{"compound": "MgNiSi3", "space_group": "C2/m", "system": "Pt dopant on a Ni site, on 1 of 10 sublattice sites", "method": "DFT (PBEsol)", "density of states within about 0.4 eV of the Fermi level [states/eV per atom]": 0.257}
{"compound": "Mg3Ir2RhSn3", "space_group": "P-62m", "system": "neutral Rh antisite on the Ir site, calculated in a cell of 27 atoms", "method": "DFT (r2SCAN)", "density of states within about 0.4 eV of the Fermi level [states/eV per atom]": 0.414}